We ran r²SCAN+rVV10 on R-3c LaCuO3(01-12) on P4/nmm Ba2OTe(001) and found that its d_min (film–substrate) is 2.00 Å and its interface dipole (ID) is 2.75 eV. When R-3m Bi4Te3 (10-11)/P4/nmm PrOCl (001) is calculated with r²SCAN+rVV10, the ideal work of separation is 0.213 J m⁻², the d_min (film–substrate) is 3.23 Å and the interface dipole (ID) is -0.207 eV. When P6/mmm VB2(10-12) on F-43m BN(110) is calculated with r²SCAN+rVV10, the d_min (film–substrate) is 1.66 Å and the interface dipole (ID) is -1.33 eV. When Pbam Ti9Se2 (010)/Fm-3m Au (110), fit 2 is calculated with r²SCAN+rVV10, the ideal work of separation is 2.51 J m⁻², the d_min (film–substrate) is 2.57 Å and the contact potential difference V_CPD is -0.981 eV. When MgPSe3 on In2Se3-down is calculated with r²SCAN+rVV10 with HSE06 band edges, the ΔE_c (top layer relative to the bottom layer) is 0.435 eV. When Fm-3m BaO (100)/Cm InGa3N4 (010) [wurtzite (11-20)] is calculated with r²SCAN+rVV10, the ideal work of separation is 1.64 J m⁻², the d_min (film–substrate) is 2.03 Å and the interface dipole (ID) is -3.88 eV. We ran r²SCAN+rVV10 on Fm-3m Au (111)/P2/c Lu2WO6 (100) (remark: this method failed a lab check: work of separation) and found that its ideal work of separation is 0.756 J m⁻². When Fm-3m Al (110)/P213 PtAl (110) is calculated with r²SCAN+rVV10, the ideal work of separation is 3.74 J m⁻², the d_min (film–substrate) is 2.43 Å and the contact potential difference V_CPD is -0.630 eV. We ran HSE06 with spin-orbit coupling where it matters, at 300 K on trigonal ordered Mg0.2Zn0.8Se [P3m1, trigonal] and found that its n-type DOS effective mass m_d* at the HSE06 level is 0.15 m_e. We ran r²SCAN+rVV10 on Im-3m Na(110) on Fm-3m HoAs(100) and found that its ideal work of separation is 0.694 J m⁻², its d_min (film–substrate) is 2.87 Å and its contact potential difference V_CPD is -1.10 eV. When I4/m Ti5Te4(100) on Fm-3m PtSn2(110) is calculated with r²SCAN+rVV10, the ideal work of separation is 0.433 J m⁻², the d_min (film–substrate) is 2.72 Å and the contact potential difference V_CPD is -0.684 eV. We ran r²SCAN+rVV10 on I41/amd Zr9S2(101) on R-3 ZnSnF6(01-12) (remark: this method failed a lab check: work of separation) and found that its ideal work of separation is 4.07 J m⁻². When Ca2AlTaO6 [P21/c] is calculated with r²SCAN, the modulus of rigidity is 113 GPa and the Young's modulus E is 283 GPa. We ran r²SCAN+rVV10 on Pnma IrSi (101)/Cmmm Nb5B6 (010) and found that its ideal work of separation is 4.32 J m⁻², its d_min (film–substrate) is 2.60 Å and its contact potential difference V_CPD is 1.15 eV. When Fd-3m MgAl2O4 (110) with a P-6m2 LiPd (10-10) overlayer is calculated with r²SCAN+rVV10 with HSE06 band edges (remark: this method failed a lab check: a barrier's change between two metals on one substrate), the n-type Schottky barrier height is 2.66 eV and the p-type Schottky barrier height is 4.61 eV. We ran r²SCAN+rVV10 on P-3m1 HfTe2(0001) on R-3m Sb(0001) and found that its ideal work of separation is 0.288 J m⁻², its d_min (film–substrate) is 3.56 Å and its contact potential difference V_CPD is 0.473 eV.